Computed values

Compound & Symmetry & Case & Theory & Result & experiment \\
\hline
ZrNI & I-4m2 & - & r²SCAN+rVV10, harmonic & frequency of the lowest-lying optic mode at the Brillouin-zone centre (r²SCAN, imaginary taken as negative) 23 cm-1; highest zone-centre mode frequency from r²SCAN, neglecting LO–TO splitting 645 cm-1; min. cell-doubling phonon freq. (r2SCAN, imaginary as negative) -28 cm-1; softest unstable phonon frequency calculated with the r2SCAN functional (negative, or 0 if there is none) -28 cm-1; highest lattice vibrational frequency from the r2SCAN meta-GGA 767 cm-1 & - \\
rhombohedral SrNa$_{6}$Sb$_{2}$S$_{9}$ & R-3 & - & DFT (r2SCAN) & heat of formation -0.9 eV per atom & - \\
rhombohedral OsLi$_{4}$H$_{6}$ & R-3c & - & r²SCAN+rVV10 & heat of formation -0.5 eV per atom & - \\
monoclinic SiO$_{2}$H$_{2}$F$_{2}$ & P2$_{1}$/c & - & r²SCAN+rVV10 & volume 8 A^3/atom & - \\
high-temperature monoclinic BiPO$_{4}$ & - & - & hybrid DFT (HSE06) & theoretical E$_{g}$^dir 5.52 eV & - \\
orthorhombic B$_{2}$SO$_{6}$ & Ibam & - & r²SCAN+rVV10 & crystal density 2.92 g/cc; decomposition energy (negative if stable) 30 meV/atom; cohesive energy (E$_{coh}$) 5.61 eV per atom & - \\
NbBeGe & P63/mmc & - & DFT (r2SCAN) & magnetic moment per atom 0.0 μ_B/atom & - \\
α-MgCl$_{2}$ & R-3m & - & optB86b-vdW & theoretical band-gap energy 5.5 eV & band gap 9.2 eV \\
hexagonal AlKGe & P-6m2 & temperature: 300, grain: 50 & Boltzmann equation in PET-MAD, on a structure that the potential relaxed and DFT didn't & directionally averaged lattice contribution to the thermal conductivity at 300 K (MLFF + BTE) 6.96 W m⁻¹ K⁻¹; phonon thermal conductivity in the direction of highest conductivity at 300 K from Boltzmann transport calculations with an ML potential 9.41 W m⁻¹ K⁻¹; LTC in the most thermally resistive direction at 300 K from the phonon Boltzmann equation with MLIP force constants 2.07 W m⁻¹ K⁻¹; ratio of maximum to minimum directional lattice thermal conductivity at 300 K from the Boltzmann transport equation with a machine learning interatomic potential 4.53; mean phonon thermal conductivity κ$_{ph}$ at 300 K for isotopically pure material (Boltzmann transport, machine-learned force field) 7.22 W m⁻¹ K⁻¹; MLIP-predicted mean relative line width of the phonon modes at 300 K from the Peierls-Boltzmann equation 1.1 % & - \\
tetragonal ThSbTe & P4/nmm & - & DFT (PBEsol) & logarithmic average phonon frequency ω$_{log}$ 11.2 meV; λ$_{ep}$⟨(ħω)²⟩ 43 meV² & - \\
MgSn3Te4 & I4/mmm & - & vdW-DF3-opt2 & magnetic moment per atom 0.0 μ_B/atom & - \\
hexagonal CaCO$_{3}$ & P6$_{3}$22 & - & hybrid DFT (HSE06) & theoretical band-gap energy 6.4 eV & - \\